PBEsol on HSE06 geometries gives Cu incorporated on the B sublattice in cubic BN (charge -1, spin 1/2, about Cs symmetry, nucleus: B with 4 N at 1.49 to 1.58 Å, 2.6 Å from the atom with the most spin) an isotropic ¹¹B hyperfine coupling a of 0.33 MHz, an axial ¹¹B hyperfine coupling b (A∥ = a + 2b) of 1.12 MHz, a quadrupole coupling eQVzz/h of ¹¹B of -0.64 MHz and a net spin on the atom (in its Voronoi cell) of 0.000 electrons.